First-principles data

At the r²SCAN level, Ba1 Cu13 (Fm$\bar{3}$c, No. 226) shows a vibrational Helmholtz energy A$_{vib}$ at 50 K of 28 meV per atom, a vibrational Helmholtz energy A$_{vib}$ at 100 K of 25 meV per atom, a vibrational Helmholtz energy A$_{vib}$ at 200 K of 5 meV per atom, a vibrational Helmholtz energy A$_{vib}$ at 298 K of -25 meV per atom, a vibrational Helmholtz energy A$_{vib}$ at 600 K of -162 meV per atom and a vibrational Helmholtz energy A$_{vib}$ at 1000 K of -403 meV per atom.